First-principles data

Within ωB97M-V/SMD//B3LYP-D4 with no outer waters, the aqueous half-reaction [Pt(OH)6]²⁻ + 2 H⁺ + 2 e⁻ ⇌ [Pt(OH)4]²⁻ + 2 H2O (remark: this method missed its lab check; the method's mean absolute error on like measurements is 0.49 V) is found to have a standard reduction potential vs SHE of 0.84 V.

the aqueous half-reaction [SnF3(OH)(H2O)2] + 2 e⁻ ⇌ [SnF3(OH)]²⁻ + 2 H2O was studied in PBE0-D3(BJ)/SMD//B3LYP-D4 with 12 explicit outer waters (remark: the method's mean absolute error on like measurements is 0.19 V), where its standard reduction potential vs SHE equals -0.13 V.

the aqueous half-reaction [Co(C6H5O7)(H2O)3] + e⁻ ⇌ [Co(C6H5O7)(H2O)3]⁻ (ligand, in any protonation state: citrate) was studied in ωB97M-V/C-PCM//B3LYP-D4 with no outer waters and a literature proton hydration energy (remark: the same calculation in ωB97M-V/SMD missed its lab check), where its standard reduction potential vs SHE equals 1.39 V.

the aqueous half-reaction [VOF3(H2O)2] + H⁺ + e⁻ ⇌ [VF3(OH)(H2O)2] was studied in LC-ωPBE-D3(BJ)/SMD//B3LYP-D4 with no outer waters (remark: the same calculation in ωB97M-V/SMD missed its lab check; the method's mean absolute error on like measurements is 0.44 V), where its standard reduction potential vs SHE equals 0.89 V.